Within rMS-RPBEl, Au2ScTi (space group Pmm2) (1/1 SL) is found to have a magnetic moment per atom of 0.4 μ_B/atom. Within hybrid DFT (HSE06), eta-CFe2 is found to have a magnetic moment per atom of 1.5 μ_B/atom. Experimentally, CFe2 (ε) has a saturation moment per atom of 1.15 μB. Within rev-vdW-DF2, HfSe4V (space group P-3m1) (1/1 SL) is found to have a magnetic moment per atom of 0.2 μ_B/atom. FeNi2Ta (space group P4/mmm) was studied in SCAN, where its magnetic moment per atom equals 0.2 μ_B/atom. Cu4In2MnZn (space group P4/mmm) was studied in AM05, where its magnetic moment per atom equals 0.4 μ_B/atom. CoFeSi (space group Pnma) was studied in DFT (PBEsol), where its magnetic moment per atom equals 0.8 μ_B/atom. CuCo2Sn (space group P4/mmm) was studied in vdW-DF2, where its magnetic moment per atom equals 0.4 μ_B/atom. CoFeNi2 (space group P4/mmm) was studied in DFT-LDA, where its magnetic moment per atom equals 1.4 μ_B/atom. CCrHfN (space group Pmma) (2/2 SL) was studied in HSEsol, where its magnetic moment per atom equals 0.7 μ_B/atom. Within r²SCAN0, ErS4V (space group I4_1/amd) is found to have a magnetic moment per atom of 0.5 μ_B/atom. Within DFT (PBEsol), Bi4CuFe3Te4 (space group Pm) (remark: not the ground state) is found to have a magnetic moment per atom of 0.6 μ_B/atom. Within r²SCAN+SOC, CrMn (space group Pm-3m) (1/1 SL) (remark: doubtful: the run may have ended in a false, metastable or unconverged electronic or spin state) is found to have a magnetic moment per atom of 3.1 μ_B/atom.